Computed values

crystal & case & method & remark & result \\
\hline
α-cristobalite SiO2(101), 2.4 nm⁻² OSiMe3 + 2.4 nm⁻² OH & recoil ejection of Si(CH3)3 from the surface, one run with Si(CH3)3 recoiling as a unit at an initial 9.128 eV along the outward normal, bound to the surface by 1 Si–O bond, its Si starting 2.25 Å below the uppermost atom, 1.63 nm² supercell at 0 K & r2SCAN molecular dynamics & - & peak restoring force F_max on Si(CH3)3 4.24 eV/Å; upward displacement of the Si(CH3)3 at maximum restoring force 0.560 angstrom; polar ejection angle θ of Si(CH3)3 at the moment of escape 17 °; surface-parallel component of the Si(CH3)3 translational energy at escape 0.13 eV; internal kinetic energy of Si(CH3)3 at the moment of escape 0.34 eV; slab kinetic energy at the moment of Si(CH3)3 escape 1.31 eV \\
the reaction CH3CCH2* → CH2CCH2* + H* on Al/Cu-terminated η2-CuAl(001) (axes b < c < a) & - & harmonic transition-state theory on rev-vdW-DF2 & this method missed its lab check on barriers & log₁₀ of the forward rate constant k_f (s⁻¹) at 200 °C 6.1; log₁₀ of the forward rate constant k_f (s⁻¹) at 300 °C 7.2; log₁₀ of the forward rate constant k_f (s⁻¹) at 400 °C 8.0; 300 °C reverse rate constant per site at unit coverages, log10(k/s⁻¹) 3.8 \\